Computed values

DFT-r2SCAN run on Ba-Zn compound BaZn2 (C2/c), (110) facet, outermost layer Ba, subsurface Zn finished: surface formation energy = 0.42 J/m^2
r2SCAN+rVV10 run on yttrium tin telluride Y4SnTe3 (I4/mmm), (101) facet, outermost layer half a layer of YTe, subsurface YTe and YSn finished: surface formation energy = 0.88 J/m^2
DFT-r2SCAN run on Sc5TiN6 (C2/m), (10-1) surface, ending in Sc5TiN6 over Sc5TiN6 finished: surface formation energy = 1.38 J/m^2
DFT-r2SCAN run on L12 Pb3Na, (111) facet, outermost layer Pb3Na, subsurface Pb3Na finished: surface formation energy = 0.31 J/m^2